Calculated properties

formula, space group, case, experiment, theory, remark, result
MoIr6Ga intermetallic, #123, -, -, PBEsol, -, elastic Debye temperature 413.6 K
Bi1 In1 La1 Se4 Tl1, #10, -, -, HSE06, -, formation energy -0.99 eV/atom
zirconium titanium chromium nitride (Zr2Ti2CrN5), #107, "neutral Ti vacancy (site 1 of 2), 50-atom cell, chemical potentials of the pure elements", -, MACE-MPA-0 (machine-learned potential), not the ground state, formation energy 3.10 eV
thallium copper zirconium selenide (TlCuZrSe3), #63, "(110) face, 7.4 Å thick", -, r²SCAN, -, ionization energy 5.28 eV
strontium cobalt germanide (SrCo4Ge6), #121, "(001) face, 4.3 Å thick", -, PBEsol, -, surface energy 1.56 J/m2
silver tin telluride (Ag2SnTe3), #43, "Pb-on-Ag substitution (site 1 of 3), 1 of 8 replaced", "undoped Ag2SnTe3 (phase not stated): band gap 0.08 eV (thermal gap, transport)", HSE06, doubtful, calculated widest gap near the Fermi level 0.361 eV
X1-Lu2SiO5, -, -, -, r²SCAN+rVV10, -, formation energy -3.67 eV/atom
Nb5Se4, I4/m, "Re substituting for Nb (7-fold site), 1 in 15", -, MACE-MPA-0 (machine-learned potential), -, substitution energy 1.79 eV
Sb2 Se3, #14, "2D form, 1 ML", -, r²SCAN+D3(BJ), -, cleavage energy 0.37 J/m2
CaAl4 intermetallic, #139, "(100) face, 8.6 Å thick", -, HISS, -, calculated band gap 0.00 eV
Pd5Au4Bi intermetallic, #123, -, -, SevenNet-l3i5 (machine-learned potential), -, formation energy -0.10 eV/atom
ordered Cd0.25Hg0.75Se0.25S0.75, #160, -, -, HSE06, -, calculated band gap 0.66 eV
La9Ga4 intermetallic, #87, "(001) face, 7.6 Å thick", -, SevenNet-l3i5 (machine-learned potential), -, surface energy 0.41 J/m2
lanthanum lutetium aluminum oxide (LaLu3Al4O12), #229, -, -, HSE06, doubtful: the cell and its end members may not have kept one structure, energy of mixing from LaAlO3 and LuAlO3 in the Pm-3m structure 5.081 meV/atom
GaAl3N3Sb, P3m1, "sheet, 1 layer", -, rVV10, -, calculated band gap 0.00 eV
ordered Rb0.5Li0.5Cl, #63, "neutral Cl antisite on the Li site, periodic cell with 48 atoms", -, HSE06, doubtful, calculated widest gap near the Fermi level 3.231 eV
PbFCl-type NdSF, -, "(100) face, 3.9 Å thick", -, HSE06, -, largest spin moment on one atom 2.835 μB
Ca1 Ir1 Pt1 Sn4 Sr1, #38, -, -, HISS+SOC, -, density of states within about 0.4 eV of the Fermi level 0.267 states/eV per atom; energy of mixing from Sr2IrPtSn4 and Ca2IrPtSn4 in the Amm2 structure 5.118 meV/atom
Pt7Ag4, C2/m, -, -, EAM (force field), -, lowest optical phonon at the zone centre (negative if imaginary) 55.11 cm⁻¹
Al3 Ga3 S6 Se2 Te1, #8, -, -, PET-OMat-S (machine-learned potential), -, volume 24.4 Å³/atom
Ga1 Ge1 N2 Ti4, #187, -, -, HSE06, doubtful: it includes the strain energy of another functional's geometry, formation energy -1.29 eV/atom
Ta3Ti2C5, R-3m, "neutral Ta vacancy (site 2 of 2), 40-atom cell, from the pure elements", -, PBEsol, -, formation energy 4.58 eV
aluminum selenide (Al2Se3), #156, "2D form, 1 ML", "bulk Al2Se3 (wurtzite, P63mc): band gap 3.1 eV (298 K)", r²SCAN+rVV10, -, calculated band gap 1.79 eV
ordered Sn0.25Ge0.75, #148, -, -, PBEsol, -, density of states within about 0.2 eV of the Fermi level 0.241 states/eV per atom
cobalt silicide (CoSi4), #139, "Pd-on-Co substitution, 1 of 5 replaced", -, r²SCAN+rVV10, -, substitution energy 1.38 eV
mcbirneyite (Cu3V2O8), -, "Bi-on-Cu substitution (4-fold site), 1 of 6 replaced", -, HSE06, -, calculated gap between filled and empty levels 0.236 eV; net spin moment of the cell 4 μB; largest spin moment on one atom 0.750 μB
Fe2Pt intermetallic, #62, "neutral Pt vacancy, 24-atom cell, Fe-rich growth conditions", -, PET-OMat-S (machine-learned potential), -, formation energy 1.94 eV
Mo2Ru5 intermetallic, #166, "(0001) face, 15.5 Å thick", -, r²SCAN, -, calculated band gap 0.00 eV
1T-VSe2, -, "P-on-Se substitution, 1 of 18 replaced", -, r²SCAN+D3(BJ)-ATM, doubtful: it includes the strain energy of another functional's geometry, substitution energy 1.21 eV
ordered BaIn2.5Ga1.5, #115, -, -, PBEsol, -, volume 26.3 Å³/atom
Y2PdAuAl4 intermetallic, #38, "neutral Y vacancy (next to 10 Al, 2 Au, 3 Pd and 2 Y), periodic cell with 32 atoms", -, rev-vdW-DF2, -, density of states within about 0.4 eV of the Fermi level 0.403 states/eV per atom
Co3Pd intermetallic, #123, "neutral Pd vacancy, periodic cell with 32 atoms", -, HSE06, -, net spin moment of the cell 49.84 μB; largest spin moment on one atom 2.178 μB